1. clean amorphous InGaZnO₄ surface, C atom (bonded to 3 H and Si; one of 3 alike) of intact adsorbed SiHMe3, 0.86 nm⁻² coverage: r²SCAN ΔSCF on r²SCAN+rVV10 geometries (remark: not checked against measurements; one small patch, and a learned potential made the glass; at best metastable, as a reacted form is lower) core-level C 1s binding-energy shift (relative to C bonded to 3 H and Si in gaseous SiHMe3) 0.15 eV, initial-state part of the C 1s shift (relative to C bonded to 3 H and Si in gaseous SiHMe3) 1.21 eV, final-state (screening) part of the C 1s shift (relative to C bonded to 3 H and Si in gaseous SiHMe3) -1.06 eV
2. monoclinic hafnium(IV) oxide, substitutional C on the O site, charge -1, spin 1/2, on the O site with 4 Hf at a mean 2.20 Å, about C1 symmetry, nucleus: O with 4 Hf at 2.13 to 2.27 Å, 2.66 Å from the atom with the most spin: hybrid DFT (HSE06) (remark: this charge is never the stable one) ¹⁷O isotropic hyperfine coupling constant -8.05 MHz, uniaxial hyperfine constant b of the oxygen-17 nucleus (A∥ = a + 2b) -4.31 MHz, electric quadrupole interaction constant eQV_zz/h of O-17 -0.73 MHz, nuclear quadrupole coupling asymmetry η 0.53, atomic spin population (Voronoi partitioning) 0.025 electrons, integrated s spin density inside the atomic PAW sphere 0.001 electrons
3. 4H-carborundum [No. 186], interstitial Ni atom, 4H polytype, charge +1, spin 1/2, about Cs symmetry, nucleus: Si with 4 C at 1.85 to 1.89 Å, 3.79 Å from the atom with the most spin, mean of 2 alike: r²SCAN on HSE06 geometries atomic spin population (Voronoi partitioning) 0.010 electrons
4. PtAl [No. 198], freestanding 0.34 nm thick membrane with (110) surface orientation, made, 6 atomic layers, Al termination on both faces, as-cut d12 = 0.65 Å to the mixed Al/Pt subsurface layer: RPBE on rescaled r²SCAN geometries (remark: this method missed its lab check on elements' work functions) WF 4.36 eV
5. ZrPd₂ [No. 139], r2SCAN-optimized geometry: r²SCAN + Boltzmann transport with a constant mean free path (remark: this method missed its lab check; the lattice has imaginary phonons at 295 K in one or more functionals; the mean Hall coefficient's sign depends on the scattering that is assumed; the bands' parts of the mean Hall coefficient nearly cancel, so unequal scattering could change even its sign; so anisotropic that a polycrystal's value can lie far from the mean) ordinary low-field Hall coefficient RH for B ∥ a at 295 K (negative for electrons) -1.21 ×10⁻¹⁰ m³/C, low-field ordinary Hall coeff. (295 K, B ∥ c, n-type negative) 2.67 ×10⁻¹⁰ m³/C, orientation-averaged normal Hall coefficient at 295 K (low field, negative for n-type conduction) 0.086 ×10⁻¹⁰ m³/C
6. W in place of one Ti atom 4.2 Å below the TiN(100) surface: rev-vdW-DF2 (remark: this method missed its lab check on pure metals) formation energy of substitutional W on the Ti site (referenced to the elemental solids) 3.56 eV
7. SiHF₂* -> SiF₂* + H* on IrSi(011) with Si termination, in the b < a < c setting: harmonic transition-state theory on optB88-vdW//rev-vdW-DF2 (remark: the same calculation in rev-vdW-DF2 missed its lab check on barriers; the barrier may be far too high, as the path may not begin at the reactant's lowest pose) log10 of the forward rate constant in s⁻¹ at 200 °C 7.9, log10 of the forward rate constant in s⁻¹ at 300 °C 8.7, log10 of the forward rate constant in s⁻¹ at 400 °C 9.2, log10(k_rev/s⁻¹) at 300 °C, per site at unit coverages 6.4
8. surface reaction RhCl(CO)₂(ads) + AlI₂(ads) → Rh(CO)₂(ads) + AlClI₂(ads) on Al/Rh-terminated RhAl(110): harmonic transition-state theory on r²SCAN+rVV10//rev-vdW-DF2 (remark: the same calculation in rev-vdW-DF2 missed its lab check on barriers; a pose with a barely broken bond is lower; close to its periodic image, so may depend on the cell's size) log10 k_fwd (s⁻¹ per site, unit coverages) at 200 °C 8.8, log10 k_fwd (s⁻¹ per site, unit coverages) at 300 °C 9.6, log10 k_fwd (s⁻¹ per site, unit coverages) at 400 °C 10.2, log10(k_rev/s⁻¹) at 300 °C, per site at unit coverages 2.7